First-principles data

## CuV2O6 (copper(II) metavanadate) [P-1], neutral Vac_V, V-rich
r²SCAN+U results
defect formation energy: 10.60 eV